[r²SCAN] Zr5HgCdPbB8 (P3m1, No. 156): net magnetization = 0.00 μB/atom